Simulation summary

| compound | theory | remark | result |
|---|---|---|---|
| orthorhombic ScAlN2(110) [wurtzite (10-10)]/cubic ZnTe(110) junction | r2SCAN+rVV10 | - | work of separation (WoS) 0.945 J m-2; shortest interatomic distance across the interface 1.95 Å; interface dipole potential step ΔV -1.83 eV |
| tetragonal SrTiN2(001)/cubic ZnTe(100) junction | r2SCAN+rVV10 | - | work of separation (WoS) 0.934 J m-2; shortest interatomic distance across the interface 1.95 Å; interface dipole potential step ΔV -2.36 eV |
| chalcopyrite CuBS2(101)/rhombohedral Al2O3(01-12) junction | r2SCAN+rVV10 | - | work of separation (WoS) 0.758 J m-2; shortest interatomic distance across the interface 1.98 Å; interface dipole potential step ΔV 0.855 eV |
| Fm-3m CsF(100) on Cmcm KCuO2(010) | r2SCAN+rVV10 | - | work of separation (WoS) 0.430 J m-2; shortest interatomic distance across the interface 2.46 Å; interface dipole potential step ΔV 0.465 eV |
| ζ-Fe2N-type W2C(010)/rutile-type IrO2(100) junction | r2SCAN+rVV10 | - | work of separation (WoS) 4.84 J m-2; shortest interatomic distance across the interface 1.96 Å; ΔΦ (film relative to the substrate) -1.36 eV |
| hexagonal NiSb(10-10)/orthorhombic TiSi(210) junction | r2SCAN+rVV10 | - | work of separation (WoS) 1.51 J m-2; shortest interatomic distance across the interface 2.28 Å; ΔΦ (film relative to the substrate) 0.229 eV |
| Fd-3m ZrW2(111) on P63/mmc La(0001) | r2SCAN+rVV10 | - | work of separation (WoS) 3.56 J m-2; shortest interatomic distance across the interface 2.72 Å; ΔΦ (film relative to the substrate) 1.51 eV |
| orthorhombic Hf3AlN(001)/orthorhombic FeB(110) junction | r2SCAN+rVV10 | - | work of separation (WoS) 3.89 J m-2; shortest interatomic distance across the interface 2.15 Å; ΔΦ (film relative to the substrate) -0.866 eV |
| D03 LaMg3(110)/cubic BeSe(110) junction | r2SCAN+rVV10 | this method failed a lab check: work of separation | work of separation (WoS) 0.987 J m-2 |
| Rh(001) on InTaO4(010) (wolframite structure) | r2SCAN+rVV10 | this method failed a lab check: a work of adhesion's change between two substrates | interfacial cleavage energy 1.84 J m-2; work of adhesion (capped at twice the metal surface energy) 1.84 J m-2; Young's contact angle 114 deg |
| matlockite-type BaHCl(001)/rhombohedral GeTe(11-20) junction | r2SCAN+rVV10 | - | work of separation (WoS) 0.321 J m-2; shortest interatomic distance across the interface 3.29 Å; interface dipole potential step ΔV 0.186 eV |
| hexagonal NiAs(10-11)/orthorhombic LaAsTe(101) junction | r2SCAN+rVV10 | this method failed a lab check: work of separation | work of separation (WoS) 0.691 J m-2 |